{"compound": "AgCu₄Pd", "space_group": "F4̄3m, cubic", "system": "at the lattice parameters of PdCu₄In", "method": "rVV10", "density of states within about 0.2 eV of the Fermi level [states/eV per atom]": 0.401}
{"compound": "PbGa₈", "space_group": "I4/mmm, tetragonal", "method": "DFT (r2SCAN)", "remark": "doubtful", "density of states within about 0.2 eV of the Fermi level [states/eV per atom]": 0.393}
{"compound": "ZrNbSe4", "space_group": "P2/m", "system": "+3% uniaxial strain along [001]", "method": "v2-sregTM", "density of states within about 0.2 eV of the Fermi level [states/eV per atom]": 0.471}
{"compound": "ZnMo₃", "space_group": "Pm3̄n, cubic", "method": "hybrid DFT (HSE06)", "density of states within about 0.2 eV of the Fermi level [states/eV per atom]": 0.495, "shear modulus (Hill average) [GPa]": 86.68, "Young's modulus (Hill average) [GPa]": 232.7, "elastic constant C11 [GPa]": 427.9, "elastic constant C12 [GPa]": 154.5, "elastic constant C44 [GPa]": 63.35}
{"compound": "HfSeTe", "space_group": "P2₁/m, monoclinic", "method": "optB88-vdW", "density of states within about 0.2 eV of the Fermi level [states/eV per atom]": 0.099}
{"compound": "In₅AgCu₃", "space_group": "I4̄m2, tetragonal", "method": "DFT (r2SCAN)", "density of states within about 0.2 eV of the Fermi level [states/eV per atom]": 0.295}
{"compound": "WAs₂", "space_group": "Cmc2₁, orthorhombic", "system": "under uniaxial strain of -1.5% in the [001] direction", "method": "rSCAN", "density of states within about 0.2 eV of the Fermi level [states/eV per atom]": 0.185}
{"compound": "PdCoTi₆", "space_group": "I4/mmm, tetragonal", "method": "DFT (r2SCAN)", "density of states within about 0.2 eV of the Fermi level [states/eV per atom]": 1.137, "shear modulus (Hill average) [GPa]": 60.21, "Young's modulus (Hill average) [GPa]": 158.0, "elastic constant C11 [GPa]": 215.0, "elastic constant C12 [GPa]": 108.3, "elastic constant C13 [GPa]": 112.0}